Simulation summary

Crystal  Space group  Method  Result
Ga2AuNiSr  #129  DFT-r2SCAN  imaginary dielectric function ε2 (interband only) at 3 eV 7.0; imaginary dielectric function ε2 (interband only) at 5 eV 5.6
Sr3CaAl8  R3m  DFT-r2SCAN  imaginary dielectric function ε2 (interband only) at 3 eV 11; imaginary dielectric function ε2 (interband only) at 5 eV 4.7
Rh2La5Ge5  #12  DFT-r2SCAN  imaginary dielectric function ε2 (interband only) at 0.5 eV 58; imaginary dielectric function ε2 (interband only) at 0.75 eV 42; imaginary dielectric function ε2 (interband only) at 1 eV 38; imaginary dielectric function ε2 (interband only) at 1.25 eV 26; imaginary dielectric function ε2 (interband only) at 1.5 eV 19; imaginary dielectric function ε2 (interband only) at 2 eV 15
Ni2Ca2Si  #71  DFT-r2SCAN  imaginary dielectric function ε2 (interband only) at 0.5 eV 16; imaginary dielectric function ε2 (interband only) at 0.75 eV 15; imaginary dielectric function ε2 (interband only) at 1 eV 19; imaginary dielectric function ε2 (interband only) at 1.25 eV 21; imaginary dielectric function ε2 (interband only) at 1.5 eV 19; imaginary dielectric function ε2 (interband only) at 2 eV 13
AlZn2PdIr2Zr3  #38  DFT-r2SCAN  imaginary dielectric function ε2 (interband only) at 3 eV 13; imaginary dielectric function ε2 (interband only) at 5 eV 10
CuIr3Ti4  #69  DFT-r2SCAN  imaginary dielectric function ε2 (interband only) at 0.5 eV 62; imaginary dielectric function ε2 (interband only) at 0.75 eV 54; imaginary dielectric function ε2 (interband only) at 1 eV 46; imaginary dielectric function ε2 (interband only) at 1.25 eV 36; imaginary dielectric function ε2 (interband only) at 1.5 eV 27; imaginary dielectric function ε2 (interband only) at 2 eV 18
PdRhScSb  #216  DFT-r2SCAN  imaginary dielectric function ε2 (interband only) at 0.5 eV 34; imaginary dielectric function ε2 (interband only) at 0.75 eV 24; imaginary dielectric function ε2 (interband only) at 1 eV 15; imaginary dielectric function ε2 (interband only) at 1.25 eV 8.7; imaginary dielectric function ε2 (interband only) at 1.5 eV 19; imaginary dielectric function ε2 (interband only) at 2 eV 11
In3CuZr2  #8  DFT-r2SCAN  imaginary dielectric function ε2 (interband only) at 0.5 eV 52; imaginary dielectric function ε2 (interband only) at 0.75 eV 36; imaginary dielectric function ε2 (interband only) at 1 eV 30; imaginary dielectric function ε2 (interband only) at 1.25 eV 26; imaginary dielectric function ε2 (interband only) at 1.5 eV 21; imaginary dielectric function ε2 (interband only) at 2 eV 17
In2Pt3PdTe6  #164  r2SCAN+rVV10  imaginary dielectric function ε2 (interband only) at 3 eV 13; imaginary dielectric function ε2 (interband only) at 5 eV 6.3
RuMgB  #70  DFT-r2SCAN  imaginary dielectric function ε2 (interband only) at 0.5 eV 31; imaginary dielectric function ε2 (interband only) at 0.75 eV 19; imaginary dielectric function ε2 (interband only) at 1 eV 24; imaginary dielectric function ε2 (interband only) at 1.25 eV 30; imaginary dielectric function ε2 (interband only) at 1.5 eV 22; imaginary dielectric function ε2 (interband only) at 2 eV 20
AuNiSc2C  #123  DFT-r2SCAN  imaginary dielectric function ε2 (interband only) at 3 eV 8.7; imaginary dielectric function ε2 (interband only) at 5 eV 7.7
CaAl6  P4/nbm  DFT-r2SCAN  imaginary dielectric function ε2 (interband only) at 3 eV 17; imaginary dielectric function ε2 (interband only) at 5 eV 3.0
InNiMg  #11  DFT-r2SCAN  imaginary dielectric function ε2 (interband only) at 0.5 eV 30; imaginary dielectric function ε2 (interband only) at 0.75 eV 34; imaginary dielectric function ε2 (interband only) at 1 eV 29; imaginary dielectric function ε2 (interband only) at 1.25 eV 25; imaginary dielectric function ε2 (interband only) at 1.5 eV 19; imaginary dielectric function ε2 (interband only) at 2 eV 12
Ir3Ni  #187  DFT-r2SCAN  imaginary dielectric function ε2 (interband only) at 0.5 eV 215; imaginary dielectric function ε2 (interband only) at 0.75 eV 122; imaginary dielectric function ε2 (interband only) at 1 eV 71; imaginary dielectric function ε2 (interband only) at 1.25 eV 44; imaginary dielectric function ε2 (interband only) at 1.5 eV 36; imaginary dielectric function ε2 (interband only) at 2 eV 32
CuBa  #62  DFT-r2SCAN  imaginary dielectric function ε2 (interband only) at 3 eV 5.0; imaginary dielectric function ε2 (interband only) at 5 eV 2.0
HfZr2Ru5B2  P4/mbm  DFT-r2SCAN  imaginary dielectric function ε2 (interband only) at 3 eV 25; imaginary dielectric function ε2 (interband only) at 5 eV 14
In2PdMg3La3  #189  DFT-r2SCAN  imaginary dielectric function ε2 (interband only) at 0.5 eV 69; imaginary dielectric function ε2 (interband only) at 0.75 eV 41; imaginary dielectric function ε2 (interband only) at 1 eV 30; imaginary dielectric function ε2 (interband only) at 1.25 eV 24; imaginary dielectric function ε2 (interband only) at 1.5 eV 23; imaginary dielectric function ε2 (interband only) at 2 eV 21
Ga4IrNiSr2  #38  DFT-r2SCAN  imaginary dielectric function ε2 (interband only) at 0.5 eV 63; imaginary dielectric function ε2 (interband only) at 0.75 eV 49; imaginary dielectric function ε2 (interband only) at 1 eV 32; imaginary dielectric function ε2 (interband only) at 1.25 eV 26; imaginary dielectric function ε2 (interband only) at 1.5 eV 21; imaginary dielectric function ε2 (interband only) at 2 eV 11
AlCu5Pt4  #2  DFT-r2SCAN  imaginary dielectric function ε2 (interband only) at 3 eV 11; imaginary dielectric function ε2 (interband only) at 5 eV 5.5
PdTe2  Cmce  r2SCAN+rVV10  imaginary dielectric function ε2 (interband only) at 3 eV 8.1; imaginary dielectric function ε2 (interband only) at 5 eV 3.6
MgSrSb2  #139  r2SCAN+rVV10  imaginary dielectric function ε2 (interband only) at 3 eV 12; imaginary dielectric function ε2 (interband only) at 5 eV 8.8
HgGeSe  #11  r2SCAN+rVV10  imaginary dielectric function ε2 (interband only) at 0.5 eV 6.1; imaginary dielectric function ε2 (interband only) at 0.75 eV 15; imaginary dielectric function ε2 (interband only) at 1 eV 28; imaginary dielectric function ε2 (interband only) at 1.25 eV 22; imaginary dielectric function ε2 (interband only) at 1.5 eV 22; imaginary dielectric function ε2 (interband only) at 2 eV 22
Sn2Al2Sr2Ba  #71  DFT-r2SCAN  imaginary dielectric function ε2 (interband only) at 3 eV 12; imaginary dielectric function ε2 (interband only) at 5 eV 5.6
W5Ta  #12  DFT-r2SCAN  imaginary dielectric function ε2 (interband only) at 0.5 eV 36; imaginary dielectric function ε2 (interband only) at 0.75 eV 27; imaginary dielectric function ε2 (interband only) at 1 eV 34; imaginary dielectric function ε2 (interband only) at 1.25 eV 33; imaginary dielectric function ε2 (interband only) at 1.5 eV 29; imaginary dielectric function ε2 (interband only) at 2 eV 24
Zr5Hf3N2  #72  DFT-r2SCAN  imaginary dielectric function ε2 (interband only) at 3 eV 11; imaginary dielectric function ε2 (interband only) at 5 eV 7.9
La8P3Se4F  R-3m  r2SCAN+rVV10  imaginary dielectric function ε2 (interband only) at 0.5 eV 65; imaginary dielectric function ε2 (interband only) at 0.75 eV 18; imaginary dielectric function ε2 (interband only) at 1 eV 6.5; imaginary dielectric function ε2 (interband only) at 1.25 eV 4.1; imaginary dielectric function ε2 (interband only) at 1.5 eV 2.8; imaginary dielectric function ε2 (interband only) at 2 eV 1.6
Ru4MgSi3  #123  DFT-r2SCAN  imaginary dielectric function ε2 (interband only) at 3 eV 17; imaginary dielectric function ε2 (interband only) at 5 eV 7.8
YPt3Ga2  P6/mmm  DFT-r2SCAN  imaginary dielectric function ε2 (interband only) at 3 eV 8.4; imaginary dielectric function ε2 (interband only) at 5 eV 8.5
In2Ag2Ba  #139  DFT-r2SCAN  imaginary dielectric function ε2 (interband only) at 3 eV 8.5; imaginary dielectric function ε2 (interband only) at 5 eV 4.7
ZnAu3Sr4  #25  DFT-r2SCAN  imaginary dielectric function ε2 (interband only) at 0.5 eV 57; imaginary dielectric function ε2 (interband only) at 0.75 eV 45; imaginary dielectric function ε2 (interband only) at 1 eV 29; imaginary dielectric function ε2 (interband only) at 1.25 eV 19; imaginary dielectric function ε2 (interband only) at 1.5 eV 13; imaginary dielectric function ε2 (interband only) at 2 eV 5.9
La3Al2Sn4  C2/m  DFT-r2SCAN  imaginary dielectric function ε2 (interband only) at 0.5 eV 45; imaginary dielectric function ε2 (interband only) at 0.75 eV 34; imaginary dielectric function ε2 (interband only) at 1 eV 32; imaginary dielectric function ε2 (interband only) at 1.25 eV 27; imaginary dielectric function ε2 (interband only) at 1.5 eV 21; imaginary dielectric function ε2 (interband only) at 2 eV 14
Mn3Zr3Ge2Si  #189  DFT-r2SCAN  imaginary dielectric function ε2 (interband only) at 0.5 eV 37; imaginary dielectric function ε2 (interband only) at 0.75 eV 31; imaginary dielectric function ε2 (interband only) at 1 eV 35; imaginary dielectric function ε2 (interband only) at 1.25 eV 25; imaginary dielectric function ε2 (interband only) at 1.5 eV 22; imaginary dielectric function ε2 (interband only) at 2 eV 22